Within PBE0-D3(BJ)/SMD//B3LYP-D4, the aqueous-phase reaction between SiH2F2 and H2O2 forming H2O and SiHF2(OH) (1 M undissociated species in pure water, implicit solvent only) (remark: checked against only a few measurements) is found to have a free energy of reaction ΔGr (T = 25 °C) of -448.0 kJ/mol.
the aqueous reaction H2O2 + H15FOSi10 (SMILES O[Si]1(F)[SiH]2[SiH2][SiH]3[SiH2][SiH]([SiH2]2)[SiH2][SiH]1[SiH2]3) → H2O + H15FO2Si10 (SMILES O[Si]1(F)O[SiH]2[SiH2][SiH]3[SiH2][SiH]([SiH2]2)[SiH2][SiH]1[SiH2]3) (undissociated molecules at 1 mol/L in pure water, no explicit solvent) was studied in ωB97M-V/SMD//B3LYP-D4 (remark: checked against only a few measurements), where its free energy of reaction ΔGr (T = 25 °C) equals -516.9 kJ/mol and its electronic reaction energy ΔE equals -532.4 kJ/mol.
the aqueous reaction Br2 + SiF2(SiH3)2 → SiF2Br(SiH3) + SiH3Br (undissociated molecules at 1 mol/L in pure water, no explicit solvent) was studied in PBE0-D3(BJ)/SMD//B3LYP-D4 (remark: checked against only a few measurements), where its free energy of reaction ΔGr (T = 25 °C) equals -283.1 kJ/mol.
Within PBE0-D3(BJ)/SMD//B3LYP-D4, the aqueous-phase reaction between HCl and Ge(OH)3(NHGeH3) forming GeH3(NH2) and GeCl(OH)3 (1 M undissociated species in pure water, implicit solvent only) (remark: checked against only a few measurements) is found to have a free energy of reaction ΔGr (T = 25 °C) of -45.2 kJ/mol.
the aqueous-phase reaction between H2O and In(OH)2(PH2)(H2O) forming PH3 and In(OH)3(H2O) (1 M undissociated species in pure water, implicit solvent only) was studied in DLPNO-CCSD(T)/CBS//B3LYP-D4 plus ωB97M-V/SMD solvation (remark: checked against only a few measurements), where its free energy of reaction ΔGr (T = 25 °C) equals 21.9 kJ/mol.
the reaction of Si(OH)3(OB(OH)2) with H2O in water to yield B(OH)3 and Si(OH)4 (1 M undissociated species in pure water, implicit solvent only) was studied in LC-ωPBE-D3(BJ)/SMD//B3LYP-D4 (remark: checked against only a few measurements), where its free energy of reaction ΔGr (T = 25 °C) equals -10.7 kJ/mol.
Within r2SCAN-D4/SMD//B3LYP-D4, the conversion of Si(CH3)3(NHSi(NH2)3) and H2O into Si(CH3)3(NH2) and Si(OH)(NH2)3 in water (1 M undissociated species in pure water, implicit solvent only) (remark: checked against only a few measurements) is found to have a free energy of reaction ΔGr (T = 25 °C) of -45.1 kJ/mol.
Within LC-ωPBE-D3(BJ)/SMD//B3LYP-D4, the formation of Si(OH)3(OP(O)(OH)2) and H2O from H3PO4 and Si(OH)4 in water (1 M undissociated species in pure water, implicit solvent only) (remark: checked against only a few measurements) is found to have a free energy of reaction ΔGr (T = 25 °C) of 5.6 kJ/mol.
Within PBE0-D3(BJ)/SMD//B3LYP-D4, the formation of Si(NH2)2(NHSiH3)(OP(O)(OH)2) and SiH3(NH2) from Si(NH2)2(NHSiH3)2 and H3PO4 in water (1 M undissociated species in pure water, implicit solvent only) (remark: checked against only a few measurements) is found to have a free energy of reaction ΔGr (T = 25 °C) of -67.9 kJ/mol.
the reaction of Nb(O)(OH)2(NHNb(O)(OH)2) with H2O2 in water to yield Nb(O)(OH)2(NH2) and Nb(O)(OH)2(OOH) (1 M undissociated species in pure water, implicit solvent only) was studied in ωB97M-V/SMD//B3LYP-D4 (remark: checked against only a few measurements), where its free energy of reaction ΔGr (T = 25 °C) equals -48.9 kJ/mol and its electronic reaction energy ΔE equals -50.7 kJ/mol.
Within DLPNO-CCSD(T)/CBS//B3LYP-D4 plus ωB97M-V/SMD solvation, the formation of Si(OH)3(OP(O)(OH)2) and SiH3(NH2) from H3PO4 and Si(OH)3(NHSiH3) in water (1 M undissociated species in pure water, implicit solvent only) (remark: checked against only a few measurements) is found to have a free energy of reaction ΔGr (T = 25 °C) of -30.6 kJ/mol.
the aqueous-phase reaction between HF and SiCl(OH)3 forming HCl and SiF(OH)3 (1 M undissociated species in pure water, implicit solvent only) was studied in ωB97M-V/C-PCM//B3LYP-D4 (remark: checked against only a few measurements), where its free energy of reaction ΔGr (T = 25 °C) equals -47.0 kJ/mol.